First-principles data

r2SCAN gives Y2Au8Ga [Immm] a bare intraband plasma frequency ħω_p of 4.93 eV, a minimum principal-axis bare plasma energy ħω_p,min of 4.16 eV, an energy of the lowest plasmon mode of 11.79 eV, a localized surface plasmon resonance quality factor −ε1/ε2 at 633 nm of 0.52, a solar absorptance αs (opaque) of 34 % and a visible light transmission (VLT) through a 10 nm film of 27 %.

r2SCAN predicts that PdAu6Sn [Amm2] has a bare intraband plasma frequency ħω_p of 5.82 eV, a minimum principal-axis bare plasma energy ħω_p,min of 5.22 eV, a localized surface plasmon resonance quality factor −ε1/ε2 at 633 nm of 0.78, a solar absorptance αs (opaque) of 30 %, a visible light transmission (VLT) through a 10 nm film of 29 % and a spectral extent of optical hyperbolicity of 0.00 eV.